At the DFT-PBE level, monoclinic N8TeWZn6 (Pm, monoclinic) (-1.2% [001] uniaxial strain) shows a strain energy of 1.002 meV/atom and an applied uniaxial stress (σ > 0 for tension) of -2.064 GPa.